Simulation summary

r²SCAN+rVV10 gives RuGa2OS2 [P21] an enthalpy of formation of -0.88 eV per atom.
DFT-r2SCAN predicts that HfYGe2N5 [Pmc21] has an enthalpy of formation of -0.90 eV per atom.
DFT-r2SCAN predicts that BaMgO2 [C2/c] (no spin) has an enthalpy of formation of -2.72 eV per atom.
rev-vdW-DF2 gives Zr2CI2 [R-3m] an enthalpy of formation of -0.98 eV per atom.
DFT-r2SCAN predicts that AlIn2 [P-1] has an enthalpy of formation of 0.01 eV per atom.
r²SCAN+rVV10 gives Nb9O25As [I-4] an enthalpy of formation of -2.78 eV per atom.
When Al2TiO5 (rhomb, Cmcm) is measured, the formation enthalpy is -3.3776 eV/atom (298 K). DFT-r2SCAN gives Al2TiO5 [C2/c] an enthalpy of formation of -3.26 eV per atom.
DFT-r2SCAN gives Sn2SrSe5 [Pna21] an enthalpy of formation of -0.88 eV per atom.
DFT-r2SCAN predicts that PdNbO4 [P2/c] has an enthalpy of formation of -1.81 eV per atom.
DFT-PBEsol predicts that BeMn2 [I4/mcm] has an enthalpy of formation of -0.08 eV per atom.
DFT-r2SCAN gives zirconium monogermanide (ZrGe) [Cmcm] (spin-paired calculation) an enthalpy of formation of -0.86 eV per atom.
DFT-r2SCAN gives IrAl2O5 [P21/c] an enthalpy of formation of -2.40 eV per atom.
r²SCAN+rVV10 gives Pt2VSb3 [Pm] an enthalpy of formation of -0.48 eV per atom.
DFT-r2SCAN predicts that Cu3SiO5 [Pc] has an enthalpy of formation of -1.49 eV per atom.
r²SCAN+rVV10 predicts that Sn2PO4F [P21/c] has an enthalpy of formation of -2.09 eV per atom.
DFT-r2SCAN predicts that Mn2NiCu2 [P42/m] has an enthalpy of formation of -0.07 eV per atom.